Computed values

clean Mo(110) vs. a-Si3N4 bearing 4.3 NH2/nm² and 4.3 NH/nm², initial uptake of bis(tert-butylimido)bis(dimethylamido)molybdenum after the inhibitor bis(dimethylamino)dimethylsilane (100 Pa; a layer with a one-molecule gap in each cell wherever it stays), precursor supplied at 10 Pa by transition-state theory on r²SCAN+rVV10 (no better than guessing on published processes) (remark: this method missed its lab check on sticking probabilities; first steps on ideal surfaces, not a film's selectivity; one patch of a glass that a learned potential made; the slab has a lower form; this approach missed its lab check on selectivity; uptake on Mo(110) is rough) => log10[uptake rate on Mo(110) / uptake rate on Si3N4] at 150 °C 4.6